Simulation summary

BaHfxTi1−xO3 (x = 0.75)/KxAg1−xTaO3 (x = 0.5) heterojunction, (001) orientation, at the in-plane lattice constant of NdScO3 | a dielectric-dependent hybrid with spin–orbit coupling (remark: this method failed a lab check: barrier for electrons) | conduction band offset E_c(K0.5Ag0.5TaO3) − E_c(BaHf0.75Ti0.25O3) -0.535 eV
In0.125Al0.375Ga0.5N/Al0.25Ga0.75N on GaN(0001) | HSE06 with spin–orbit coupling | conduction band offset E_c(Al0.25Ga0.75N) − E_c(In0.125Al0.375Ga0.5N) 0.235 eV | calculated band gap of In0.125Al0.375Ga0.5N 3.254 eV | calculated band gap of Al0.25Ga0.75N 3.683 eV
AlSb/Al0.5625Ga0.4375As0.0625Sb0.9375 heterojunction, (001) orientation, at the in-plane lattice constant of InAs | HSE06 with spin–orbit coupling | conduction band offset E_c(Al0.5625Ga0.4375As0.0625Sb0.9375) − E_c(AlSb) -0.005 eV | valence band offset E_v(AlSb) − E_v(Al0.5625Ga0.4375As0.0625Sb0.9375) -0.158 eV | calculated band gap of AlSb 1.419 eV | calculated band gap of Al0.5625Ga0.4375As0.0625Sb0.9375 1.256 eV
GaAs1−xSbx (x = 0.6875)/AlAs1−xSbx (x = 0.4375) heterojunction, (001) orientation, at the in-plane lattice constant of AlAs0.5625Sb0.4375 | HSE06 with spin–orbit coupling | conduction band offset E_c(AlAs0.5625Sb0.4375) − E_c(GaAs0.3125Sb0.6875) 0.196 eV | valence band offset E_v(GaAs0.3125Sb0.6875) − E_v(AlAs0.5625Sb0.4375) 0.705 eV | calculated band gap of GaAs0.3125Sb0.6875 0.652 eV | calculated band gap of AlAs0.5625Sb0.4375 1.554 eV
BiGaxLu1−xO3 (x = 0.75)/NaTaxSb1−xO3 (x = 0.75) heterojunction, (001) orientation, at the in-plane lattice constant of BiGa0.75Lu0.25O3 | a dielectric-dependent hybrid with spin–orbit coupling (remark: this method failed a lab check: barrier for electrons) | conduction band offset E_c(NaTa0.75Sb0.25O3) − E_c(BiGa0.75Lu0.25O3) 0.121 eV
PbZrO3/BaSnxGe1−xO3 (x = 0.5) heterojunction, (001) orientation, at the in-plane lattice constant of BaSn0.5Ge0.5O3 | a dielectric-dependent hybrid with spin–orbit coupling (remark: this method failed a lab check: barrier for electrons) | conduction band offset E_c(BaSn0.5Ge0.5O3) − E_c(PbZrO3) -2.332 eV